Compound & Symmetry & Case & Theory & Remark & Result \\
\hline
boron arsenide & - & K diffusing interstitially, zinc-blende, charge state +1 & r2SCAN & this method missed its lab check & ΔE$_{m}$ for three-dimensional migration 1.27 eV \\
chalcopyrite magnesium germanium phosphide & - & neutral vacancy on the Mg sublattice, Mg-rich limit & r2SCAN & - & formation energy before geometry optimization 4.46 eV; net magnetic moment change Δμ 2 μB \\
Bi6ZnO7(PO4)2 & C2 & Er on Bi's site, site 4c at 0.03 0.54 0.74 & r2SCAN with HSE06 band edges & - & unpaired electron count excluding 4f shells at charge +2 0.00; unpaired electron count excluding 4f shells at charge +1 1; unpaired electron count excluding 4f shells at charge 0 0.00 \\
Sr3AlP3 & Cmce & P vacancy, site 16g at 0.16 0.2 0.62, in the growth that favours it most & r2SCAN+rVV10 with HSE06 band edges & further charges may be stable & formation energy ΔE$_{f}$ with the Fermi level at the center of the bandgap 0.73 eV \\
ZnCrF6 & R-3 & (01-12) surface, ending in F over 2 F & r2SCAN+U & - & energy of occupied surface states above the valence band maximum 0.18 eV; tensile surface stress τ averaged over in-plane directions 0.4 N/m \\
(40$\bar{1}$)-oriented magnesium metaborate surface & C2/c & terminated by O over BO, from the bulk band edges & r2SCAN & - & ionisation energy 7.8 eV \\
(10$\bar{1}$0)-oriented Ca$_{3}$Ga$_{3}$SbSi$_{2}$O$_{14}$ surface & P321 & terminated by O over Ca, from the bulk band edges & r2SCAN & - & ionisation energy 8.1 eV \\
(110)-oriented double perovskite barium zinc tungstate surface & - & terminated by 2 O over Ba$_{2}$ZnWO$_{2}$ & r2SCAN & - & γ$_{surf}$ 1.0 J/m2 \\
monoclinic hafnium oxide & - & In-N pair (In$_{Hf}$–N$_{O}$) & HSE06 & - & binding energy for In$_{Hf}^{×}$ + N$_{O}^{••••}$ -> (In$_{Hf}$–N$_{O}$)$^{••••}$ (> 0 is attractive) 1.79 eV; binding energy for In$_{Hf}$′ + N$_{O}^{••••}$ -> (In$_{Hf}$–N$_{O}$)$^{•••}$ (> 0 is attractive) 1.63 eV; binding energy for In$_{Hf}$′ + N$_{O}^{••}$ -> (In$_{Hf}$–N$_{O}$)$^{•}$ (> 0 is attractive) 0.95 eV; binding energy for In$_{Hf}$′ + N$_{O}$′ -> (In$_{Hf}$–N$_{O}$)′′ (> 0 is attractive) -0.21 eV \\
hexagonal tungsten carbide & P$\bar{6}$m2 & dilute C-site F & r2SCAN & - & dissolution enthalpy under solute-saturated conditions 3.54 eV; solute-induced volume change 2.7 Å³ per solute atom \\
magnesium orthovanadate & Cmce & Mg vacancy diffusion, ion charge: 2, path: the easiest & HSE06 on a learned potential's paths & - & E$_{mig}$ 1.05 eV \\
Ni3Cu & P-6m2 & (10-10) surface, ending in 2 Ni over NiCu & r2SCAN & - & vacuum work function 4.7 eV \\
Co2GaAl & P4/mmm & (100) surface, ending in CoAl over CoGa & r2SCAN & - & vacuum work function 4.9 eV \\
CaF2 & Fm-3m & La on Ca's site next to interstitial H & HSE06 & La_Ca–H_i(+2) is lower with its parts further apart & μ$_{spin}$(q = +2) 0 μB \\
umangite (Cu$_{3}$Se$_{2}$) & - & (001) surface plane, terminated by Se over Cu & r2SCAN & - & γ$_{surf}$ 0.4 J/m2 \\
(0001)-oriented LaY$_{2}$Cu$_{2}$Al$_{7}$ surface & R$\bar{3}$m & terminated by half a layer of Al over Y & r2SCAN & - & tensile surface stress τ averaged over in-plane directions 2.0 N/m \\
MgZnSe$_{2}$ & Pmc2$_{1}$ & Zn-site Li & r2SCAN+rVV10 with HSE06 band edges & further charges may be stable & zero-phonon transition energy for electron capture by the q = 0 defect 2.43 eV; structural relaxation energy after a defect of charge 0 captures an electron 0.45 eV; average vibrational quantum for electron capture by a centre of charge 0 28 meV; lower bound on the Huang–Rhys factor S for electron capture in charge state 0 16.2; classical electron capture barrier for charge state 0 2.15 eV; emission peak energy for radiative electron capture in charge state 0 1.98 eV \\
(100)-oriented half-Heusler ScPtBi surface & - & terminated by half a layer of Pt over ScBi & r2SCAN & - & Pt surface-atom displacement along the outward normal, referenced to the slab center -0.48 Å \\
chalcopyrite InGaP$_{2}$ & I$\bar{4}$2d & Ga-site Si & HSE06 & - & ε(+/0) − E$_{v}$ 1.95 eV; donor ionization energy (+/0) 0.01 eV \\
β-ZnP2 & P21/c & (001) surface, ending in P over P and ZnP, from the bulk band edges & r2SCAN & - & ionisation energy 5.2 eV \\
ZnO & P63mc & N migration by the interstitial mechanism, wurtzite, charge +1, unpaired electrons: 2 & HSE06 & - & ΔE$_{m}$ for 3D migration 3.17 eV \\
(010)-oriented LaAsS$_{3}$ surface & Pna2$_{1}$ & terminated by S over 2 S & r2SCAN & - & S surface-atom displacement along the outward normal, referenced to the slab center -0.14 Å \\
lithium tantalate & R3c & Sb diffusing interstitially, rhombohedral, charge state +5 & r2SCAN & - & migration barrier in the (0 0 1) plane 4.16 eV; upper limit of the migration energy for three-dimensional diffusion 5.04 eV \\
MgHgCd$_{2}$Se$_{4}$ & I$\bar{4}$2m & Mg-site Al & HSE06 & - & ε(+/0) − E$_{v}$ 1.59 eV; donor ionization energy (+/0) 0.01 eV \\
(101)-oriented SrSmCuS$_{3}$ surface & Pnma & terminated by Cu over half a layer of S and S & r2SCAN & - & γ$_{surf}$ 0.6 J/m2 \\
L12-ordered Cu$_{3}$Ag & - & Y at infinite dilution & r2SCAN & it replaces Ag; with a chemical potential of 0.0 eV for the replaced atom & solution energy relative to the elemental solute 0.09 eV \\
Ca5Si2O8(CO3) & P21/c & self-trapped hole & r2SCAN & - & polaron stabilization energy 0.97 eV; height of the level above the top of the valence band 2.37 eV; strain energy of the distorted lattice 1.40 eV \\
ScWN3 & R3c & Mn on Sc's site, in equilibrium with the phases into which the crystal would decompose & r2SCAN with HSE06 band edges & - & formation energy ΔE$_{f}$ with the Fermi level at the center of the bandgap 0.20 eV \\
Pb3ZrTi2O9 & Pmm2 & Eu on Pb's site, site 1a at 0 0 0 & HSE06 & - & ε(+/0) − E$_{v}$ 2.09 eV; donor ionization energy (+/0) 1.29 eV \\
(10$\bar{1}$7)-oriented Zr$_{3}$Al$_{4}$C$_{6}$ surface & R$\bar{3}$m & terminated by Al over C and C & r2SCAN & - & vacuum work function 4.0 eV \\
Mg$_{3}$TeSe$_{2}$ & Cc & vacancy on the Se sublattice, Wyckoff position 4a (0.39, 0.25, 0.63) & r2SCAN+rVV10 with HSE06 band edges & further charges may be stable & ZPL (h⁺ capture at q = +1) 1.63 eV; relaxation energy for hole capture in charge state +1 1.18 eV; mean energy of the phonons coupled to hole capture by a centre of charge +1 20 meV; lower bound on the Huang–Rhys factor S for hole capture in charge state +1 58.1; classical hole capture barrier (q = +1) 0.04 eV \\
CaAl2Si2-type BaMg$_{2}$As$_{2}$ & - & Mg-site Cr, in the growth limit that most favours this defect & r2SCAN+rVV10 with HSE06 band edges & - & formation energy ΔE$_{f}$ with the Fermi level at the center of the bandgap 0.81 eV \\